DFT results

Ag<sub>2</sub>InCl<sub>3</sub> (Immm, no. 71) was studied in HSEsol, where its calculated band gap equals 3.0 eV.

Within HSE06, CaCdAsH (P6<sub>3</sub>mc, no. 186) is found to have a calculated band gap of 1.9 eV.